Computed values

Crystal  Case  Theory  Remark  Result
Au–Tl pair (neutral atoms, isolated)  for the lowest-energy unrestricted determinant found  scalar-relativistic r2SCAN  -  2M_S at R = 0.45 Å 2; 2M_S at R = 0.6 Å 2; 2M_S at R = 0.7 Å 2; 2M_S at R = 0.8 Å 2; 2M_S at R = 0.9 Å 2; 2M_S at R = 1 Å 2
a single Ru adatom on bare TiC(100)  unreacted with the surface  r2SCAN+rVV10  this method missed its lab check  energy released on adsorbing a free atom from vacuum (positive if exothermic) 4.30 eV
the gas-phase dissociative electron attachment e⁻ + C2F5CH2OH → CF3CF2CHOH + H⁻  parent molecule: 2,2,3,3,3-pentafluoro-1-propanol  PBE0-D3(BJ)//ωB97X-D3(BJ)  not checked against measurements  thermodynamic threshold (T = 0 K) 3.24 eV
bare WC(0001), ending in W  inhibitor layer of aniline (bound by aniline → C6H6N* + ½ H2), slab cell with a surface area of 0.88 nm²  r2SCAN+rVV10  this method missed its lab check on layers' densities and losses; another form of the layer is likelier  saturation packing density, limited by available sites or by a loss of over 2.0 eV in energy gain relative to the first molecule 3.4 molecules per nm²
polar orthorhombic (Pca21) Hf0.5Zr0.5O2 with Co on 6.25% of the cation sites and compensating vacancies on 3.12% of the O sites  stress-free, one quasi-random Hf15Zr15Co2O62 cell  r2SCAN+rVV10  -  cell volume divided by the number of cation sites 33.43 Å³; mean polar displacement of the anions from their fluorite sites 0.245 Å; total magnetization of the cell, spin only, initialized ferromagnetically 6 Bohr magnetons
Si dangling bond (backed by two O and one Si) with added OH near the interface of SiO2 on Si0.75Ge0.25(110) strained to Si  z = 1.4 Å into amorphous SiO2, with z = 0 at interface 1  HISS  one site in one model; the site was built around H, so may be tight; a lower structure may be missing; not checked against measurements  OH-radical binding energy (bound if >0), q = 0 before and after binding 5.52 eV; binding energy (positive if bound) relative to a free OH radical (Fermi level at the VBM of Si0.75Ge0.25) 5.03 eV; binding energy (positive if bound) relative to a free OH radical (Fermi level at mid-gap of Si0.75Ge0.25) 5.52 eV; binding energy (positive if bound) relative to a free OH radical (Fermi level at the CBM of Si0.75Ge0.25) 5.52 eV
gas-phase silylation TiCpCl3 + SiH4 → Ti(SiH3)CpCl2 + HCl  -  transition-state theory with Eckart tunneling on ωB97M-V//ωB97X-D3(BJ)  not checked against measurements  decadic logarithm of the reaction rate constant in cm³ per molecule per second at 100 °C in the high-pressure limit -40.6; decadic logarithm of the reaction rate constant in cm³ per molecule per second at 200 °C in the high-pressure limit -34.9; decadic logarithm of the reaction rate constant in cm³ per molecule per second at 300 °C in the high-pressure limit -31.2; decadic logarithm of the reaction rate constant in cm³ per molecule per second at 400 °C in the high-pressure limit -28.5
4H-SiC  H interstitial defect paired with an O interstitial defect (H_i–O_i), 4H polytype, charge -1, atom: Si with 1 H at 1.51 Å, 1 O at 1.63 Å and 3 C at 1.87 to 1.91 Å, 1.5 Å from the defect  r2SCAN  -  ground-state Bader charge of Si 2.90 e; Bader charge difference Δq of Si (defective minus pristine crystal) 0.17 e